crystal	symmetry	system	method	result
ZrSi (zirconium monosilicide)	Cmmm	in the unit cell of TiSi	DFT-PBEsol	density of states N(E) averaged over approximately E_F ± 0.2 eV 0.328 states/eV per atom; ⟨v_F⟩ 7.826 10⁵ m/s; Voigt–Reuss–Hill shear modulus 106.6 GPa; Young's modulus E in the Hill approximation 282.2 GPa; Poisson's ratio (Hill) 0.324; v_L (polycrystal) 7.652 km/s
ordered HgSn0.5Ge0.5Sb1.5P0.5	P1	-	PET-MAD-S 1.6 (machine-learned potential)	bulk modulus 47 GPa
Ag2CuInS4	I-42m	-	PBEsol+DMFT	largest screened d-shell local moment in the paramagnetic phase 0.027 Bohr magnetons; largest instantaneous d-shell magnetic moment 0.451 Bohr magnetons; ratio of the quasiparticle effective mass to the band mass 1.006
HfWCSi	R3m	-	DFT (LDA)	formation energy per atom -0.38 eV/atom
VS2 (vanadium disulfide)	R3m	-	TASK	density of states N(E) averaged over approximately E_F ± 0.2 eV 0.825 states/eV per atom
ordered Cd0.25Zn0.75S0.75Te0.25	R3m	-	DFT (LDA)	bulk modulus 67 GPa
AgCdInSe3	Cm	ordered, space group Cm, 57% unlike pairs	SevenNet-l3i5+D3(BJ) (machine-learned potential)	speed of sound (shear waves, polycrystal) 1.405 km/s; θ_D from elastic constants 155.5 K
ZrCo4Al5	P4/mmm	-	DFT (LDA)	calculated band gap 0.00 eV